DFT results

AlB2N3 (100) surface [I-4m2, no. 119], 8.1 Å thick | DFT-r2SCAN | electron affinity χ 3.76 eV
Pt2STe2Se [P3m1] | SevenNet-0 (machine-learned potential) (remark: doubtful: it includes the strain energy of another functional's geometry) | formation enthalpy -0.29 eV/atom
MoNb (010) surface [Cmmm, no. 65], 9.1 Å thick | PET-OMAD-S (machine-learned potential) | specific surface energy 2.55 J/m²
ordered Al0.5Ga0.5P [P-4m2, no. 115] | DFT-PBEsol | unit-cell parameter a 3.860 angstrom | lattice constant c 5.448 angstrom
Cu3Ni2Co (110) surface [Pmmm, no. 47], 4.1 Å thick | DFT-PBEsol | net magnetization 0.50 μ_B/atom
ordered WS1.25Se0.75 [Cm, no. 8], Sb_{W} (site 2 of 4), doped with 12.5% antimony | r2SCAN+D3(BJ) | unit-cell parameter a 25.74 angstrom | b 3.301 angstrom | lattice constant c 5.693 angstrom | avg. dopant–NN distance (6 neighbors) 2.614 angstrom | per-atom volume change ΔV/V_0 3.910 %
ordered Ga0.5Al0.5N [P3m1, no. 156], C_{N} (site 5 of 6), doped with 5.56% carbon | RPBE (remark: doubtful) | net spin magnetization integrated over the cell 1 μ_B
MnFe2Co2 [C2/m] | PET-OMat-S (machine-learned potential) | bulk modulus 137 GPa